Relaxed structures from a DFT study of the reaction SiH3(NiPr2) → SiH3* + NiPr2* (dissociative adsorption) on bare Si(100), with buckled dimers (p(2×2))

They can include metastable forms, forms that only their symmetry keeps from distorting, and reference structures, such as a clean host or a free molecule. Many lattices were held, and may come from another functional. Learned potentials proposed many of the starting structures, and made any amorphous part.

A slab (6 C, 33 H, 1 N and 57 Si atoms), relaxed in r2SCAN+rVV10 with the first 32 atoms held:
97
Lattice="10.8715 0 0 0 10.8715 0 0 0 27.5" pbc="T T F"
H 0.814 0.798 6.007
H 6.227 0.815 6
H 1.92 1.904 6.007
H 7.338 1.927 6
H 3.515 3.532 6.007
H 8.969 3.509 6
H 4.622 4.638 6.007
H 10.08 4.62 6
H 6.25 6.233 6.007
H 0.791 6.251 6
H 7.356 7.339 6.007
H 1.903 7.362 6
H 3.533 8.945 6
H 8.951 8.968 6.007
H 4.644 10.056 6
H 10.057 10.074 6.007
Si 0 0 6.928
Si 5.436 0 6.928
Si 2.718 2.718 6.928
Si 8.154 2.718 6.928
Si 0 5.436 6.928
Si 5.436 5.436 6.928
Si 2.718 8.154 6.928
Si 8.154 8.154 6.928
Si 4.077 1.359 8.287
Si 9.513 1.359 8.287
Si 1.359 4.077 8.287
Si 6.795 4.077 8.287
Si 4.077 6.795 8.287
Si 9.513 6.795 8.287
Si 1.359 9.513 8.287
Si 6.795 9.513 8.287
Si 8.144 0.009 9.646
Si 5.478 2.677 9.635
Si 10.838 2.757 9.648
Si 8.165 5.423 9.642
Si 2.698 5.455 9.636
Si 0.046 8.109 9.637
Si 5.395 8.192 9.646
Si 2.729 10.859 9.644
Si 1.356 1.378 10.919
Si 4.091 4.065 10.879
Si 6.77 6.798 10.908
Si 9.54 9.488 10.898
Si 6.809 1.346 11.09
Si 9.499 4.1 11.091
Si 1.374 6.782 11.099
Si 4.051 9.528 11.096
Si 10.869 0.002 12.234
Si 2.721 2.753 12.22
Si 5.389 5.452 12.218
Si 8.158 8.142 12.215
Si 5.432 0.003 12.492
Si 8.149 2.728 12.488
Si 0.002 5.434 12.504
Si 2.716 8.155 12.513
Si 9.646 1.371 13.749
Si 4.031 1.481 13.744
Si 1.414 3.965 13.733
Si 6.652 4.117 13.715
Si 6.798 9.36 13.723
Si 4.184 6.751 13.754
Si 9.52 6.945 13.764
Si 1.196 9.5 13.773
Si 1.951 0.708 14.475
Si 7.439 6.18 14.453
Si 8.845 10.181 14.465
Si 3.167 4.981 14.942
Si 4.868 3.268 15.08
Si 0.431 2.319 15.164
Si 5.854 7.724 15.164
Si 10.402 8.612 15.219
H 6.139 0.54 15.6
H 7.486 1.266 16.491
H 7.917 3.868 16.507
H 3.782 0.582 16.616
C 6.52 0.763 16.602
N 5.344 2.955 16.715
H 5.69 4.995 16.835
H 1.014 6.295 16.789
Si 2.306 5.595 17.026
H 6.673 10.677 17.113
C 5.526 1.642 17.353
C 5.949 4.101 17.426
C 7.474 4.017 17.496
C 4.201 0.918 17.571
H 3.212 6.514 17.763
H 2.044 4.403 17.872
H 7.888 4.934 17.925
H 3.471 1.575 18.049
H 7.791 3.184 18.132
H 4.343 0.029 18.192
H 5.948 1.845 18.343
H 4.267 4.294 18.792
C 5.357 4.306 18.82
H 5.682 5.27 19.22
H 5.691 3.533 19.518
